1. RuSi (Pm3̄m), Os incorporated on the Ru sublattice, rich limits set by the pure elements or spontaneous vacancies, ignoring other compounds: r²SCAN (remark: not checked against measurements) solution energy (Ru-rich, Os from bulk Os) -0.42 eV, solution energy (Si-rich, Os from bulk Os) -0.69 eV